Calculated properties

compound, space group, functional, result
Ce2CuSbS5, Ima2, DFT-r2SCAN, electron DOS effective mass 30 m_0; effective density of states at the conduction band edge at 300 K 4.2e+21 cm^-3; energy separation to the next conduction band of the same spin 0.00 eV; hole density-of-states effective mass 24 m_0; 300 K effective density of valence-band states N_V 2.9e+21 cm^-3; E(VB) − E(VB−1) in the spin channel of the valence-band maximum 0.01 eV
tetragonal K₄Os₂OCl₁₀, "I4/mmm, tetragonal", r2SCAN+rVV10, electron DOS effective mass 16 m_0; effective density of states at the conduction band edge at 300 K 1.7e+21 cm^-3; gap to the next-higher conduction band 0.00 eV; hole eff. mass 2.4 m_0; hole density-of-states effective mass 5.6 m_0; 300 K effective density of valence-band states N_V 3.3e+20 cm^-3
C15H15N3O5S, P-1, r2SCAN+rVV10, electron DOS effective mass 14 m_0; effective density of states at the conduction band edge at 300 K 1.3e+21 cm^-3; gap to the next-higher conduction band 0.01 eV; hole eff. mass 23 m_0; hole density-of-states effective mass 12 m_0; 300 K effective density of valence-band states N_V 1e+21 cm^-3
monoclinic Ca₃Ce₂HfN₆, "C2/m, monoclinic", DFT-r2SCAN, electron DOS effective mass 10 m_0; effective density of states at the conduction band edge at 300 K 8.1e+20 cm^-3; gap to the next-higher conduction band 0.00 eV; hole eff. mass 1.5 m_0; hole density-of-states effective mass 3.4 m_0; 300 K effective density of valence-band states N_V 1.6e+20 cm^-3